DFT results

HSEsol run on InAl7N5AsP2 (space group Pm) finished: conduction-band effective mass = 0.30 m_0
HSE06 run on Ti3NiPd2Ge3 (space group Amm2) finished: mean density of states in a window of roughly ±0.2 eV centred on EF = 0.297 states/eV per atom